{"formula": "homonuclear pair of neutral phosphorus atoms in isolation", "case": "lowest electronic state found, classical scattering by the repulsive part of the potential, P striking P at rest, by laboratory energy", "xc": "scalar-relativistic r2SCAN", "remark": "not checked against measurements", "nuclear stopping cross section at 200 eV [eV Å²]": 302, "nuclear stopping cross section at 600 eV [eV Å²]": 481, "nuclear stopping cross section at 2000 eV [eV Å²]": 727, "nuclear stopping cross section at 6000 eV [eV Å²]": 894}
{"formula": "isolated Al⁰–Bi⁰ atom pair", "case": "lowest state found, repulsive part of V(R), classical collision of moving Bi with stationary Al, lab-frame projectile energy", "xc": "scalar-relativistic r2SCAN", "remark": "not checked against measurements", "nuclear stopping cross section at 875 eV [eV Å²]": 749, "nuclear stopping cross section at 2624 eV [eV Å²]": 1380, "nuclear stopping cross section at 8745 eV [eV Å²]": 2410, "nuclear stopping cross section at 26236 eV [eV Å²]": 3600}
{"formula": "isolated B⁰–Pd⁰ atom pair", "case": "lowest state found, repulsive part of V(R), classical collision of moving B with stationary Pd, lab-frame projectile energy", "xc": "scalar-relativistic r2SCAN", "remark": "not checked against measurements", "nuclear stopping cross section at 110 eV [eV Å²]": 41.9, "nuclear stopping cross section at 330 eV [eV Å²]": 75.5, "nuclear stopping cross section at 1102 eV [eV Å²]": 116, "nuclear stopping cross section at 3305 eV [eV Å²]": 151}
{"formula": "an isolated pair of neutral V and Ba atoms", "case": "lowest electronic state found, classical scattering by the repulsive part of the potential, V striking Ba at rest, by laboratory energy", "xc": "scalar-relativistic r2SCAN", "remark": "not checked against measurements", "nuclear stopping cross section at 137 eV [eV Å²]": 248, "nuclear stopping cross section at 411 eV [eV Å²]": 459, "nuclear stopping cross section at 1371 eV [eV Å²]": 803, "nuclear stopping cross section at 4113 eV [eV Å²]": 1260}
{"formula": "isolated Na⁰–Ca⁰ atom pair", "case": "lowest state found, repulsive part of V(R), classical collision of moving Ca with stationary Na, lab-frame projectile energy", "xc": "scalar-relativistic r2SCAN", "remark": "not checked against measurements", "nuclear stopping cross section at 274 eV [eV Å²]": 375, "nuclear stopping cross section at 823 eV [eV Å²]": 570, "nuclear stopping cross section at 2743 eV [eV Å²]": 874, "nuclear stopping cross section at 8230 eV [eV Å²]": 1090}
{"formula": "isolated Sr⁰–Ba⁰ atom pair", "case": "lowest state found, repulsive part of V(R), classical collision of moving Sr with stationary Ba, lab-frame projectile energy", "xc": "scalar-relativistic r2SCAN", "remark": "not checked against measurements", "nuclear stopping cross section at 164 eV [eV Å²]": 473, "nuclear stopping cross section at 491 eV [eV Å²]": 850, "nuclear stopping cross section at 1638 eV [eV Å²]": 1490, "nuclear stopping cross section at 4914 eV [eV Å²]": 2370}
{"formula": "an isolated pair of neutral Ne and Co atoms", "case": "lowest electronic state found, classical scattering by the repulsive part of the potential, Co striking Ne at rest, by laboratory energy", "xc": "scalar-relativistic r2SCAN", "remark": "not checked against measurements", "nuclear stopping cross section at 392 eV [eV Å²]": 375, "nuclear stopping cross section at 1176 eV [eV Å²]": 627, "nuclear stopping cross section at 3920 eV [eV Å²]": 995, "nuclear stopping cross section at 11761 eV [eV Å²]": 1380}
{"formula": "isolated He⁰–Pd⁰ atom pair", "case": "lowest state found, repulsive part of V(R), classical collision of moving He with stationary Pd, lab-frame projectile energy", "xc": "scalar-relativistic r2SCAN", "remark": "not checked against measurements", "nuclear stopping cross section at 104 eV [eV Å²]": 10.9, "nuclear stopping cross section at 311 eV [eV Å²]": 17.1, "nuclear stopping cross section at 1038 eV [eV Å²]": 24.3, "nuclear stopping cross section at 3113 eV [eV Å²]": 26.4}
{"formula": "isolated Al⁰–Cl⁰ atom pair", "case": "lowest state found, repulsive part of V(R), classical collision of moving Al with stationary Cl, lab-frame projectile energy", "xc": "scalar-relativistic r2SCAN", "remark": "not checked against measurements", "nuclear stopping cross section at 176 eV [eV Å²]": 262, "nuclear stopping cross section at 528 eV [eV Å²]": 410, "nuclear stopping cross section at 1761 eV [eV Å²]": 620, "nuclear stopping cross section at 5283 eV [eV Å²]": 759}
{"formula": "isolated Nb⁰–La⁰ atom pair", "case": "lowest state found, repulsive part of V(R), classical collision of moving Nb with stationary La, lab-frame projectile energy", "xc": "scalar-relativistic r2SCAN", "remark": "not checked against measurements", "nuclear stopping cross section at 167 eV [eV Å²]": 429, "nuclear stopping cross section at 501 eV [eV Å²]": 838, "nuclear stopping cross section at 1669 eV [eV Å²]": 1550, "nuclear stopping cross section at 5007 eV [eV Å²]": 2520}
{"formula": "an isolated pair of neutral N and Ba atoms", "case": "lowest electronic state found, classical scattering by the repulsive part of the potential, Ba striking N at rest, by laboratory energy", "xc": "scalar-relativistic r2SCAN", "remark": "not checked against measurements", "nuclear stopping cross section at 1080 eV [eV Å²]": 556, "nuclear stopping cross section at 3241 eV [eV Å²]": 995, "nuclear stopping cross section at 10804 eV [eV Å²]": 1580, "nuclear stopping cross section at 32413 eV [eV Å²]": 2140}
{"formula": "isolated Ag⁰–Tl⁰ atom pair", "case": "lowest state found, repulsive part of V(R), classical collision of moving Tl with stationary Ag, lab-frame projectile energy", "xc": "scalar-relativistic r2SCAN", "remark": "not checked against measurements", "nuclear stopping cross section at 289 eV [eV Å²]": 760, "nuclear stopping cross section at 868 eV [eV Å²]": 1490, "nuclear stopping cross section at 2895 eV [eV Å²]": 2850, "nuclear stopping cross section at 8684 eV [eV Å²]": 4810}
{"formula": "isolated Cl⁰–Cr⁰ atom pair", "case": "lowest state found, repulsive part of V(R), classical collision of moving Cl with stationary Cr, lab-frame projectile energy", "xc": "scalar-relativistic r2SCAN", "remark": "not checked against measurements", "nuclear stopping cross section at 168 eV [eV Å²]": 255, "nuclear stopping cross section at 505 eV [eV Å²]": 453, "nuclear stopping cross section at 1682 eV [eV Å²]": 747, "nuclear stopping cross section at 5045 eV [eV Å²]": 1020}
{"formula": "isolated Mn⁰–Rb⁰ atom pair", "case": "lowest state found, repulsive part of V(R), classical collision of moving Mn with stationary Rb, lab-frame projectile energy", "xc": "scalar-relativistic r2SCAN", "remark": "not checked against measurements", "nuclear stopping cross section at 164 eV [eV Å²]": 306, "nuclear stopping cross section at 493 eV [eV Å²]": 566, "nuclear stopping cross section at 1643 eV [eV Å²]": 1020, "nuclear stopping cross section at 4928 eV [eV Å²]": 1530}
{"formula": "isolated Mo⁰–Re⁰ atom pair", "case": "lowest state found, repulsive part of V(R), classical collision of moving Re with stationary Mo, lab-frame projectile energy", "xc": "scalar-relativistic r2SCAN", "remark": "not checked against measurements", "nuclear stopping cross section at 294 eV [eV Å²]": 617, "nuclear stopping cross section at 882 eV [eV Å²]": 1270, "nuclear stopping cross section at 2941 eV [eV Å²]": 2540, "nuclear stopping cross section at 8822 eV [eV Å²]": 4280}
{"formula": "isolated Mo⁰–Rh⁰ atom pair", "case": "lowest state found, repulsive part of V(R), classical collision of moving Rh with stationary Mo, lab-frame projectile energy", "xc": "scalar-relativistic r2SCAN", "remark": "not checked against measurements", "nuclear stopping cross section at 207 eV [eV Å²]": 461, "nuclear stopping cross section at 622 eV [eV Å²]": 932, "nuclear stopping cross section at 2072 eV [eV Å²]": 1840, "nuclear stopping cross section at 6217 eV [eV Å²]": 2970}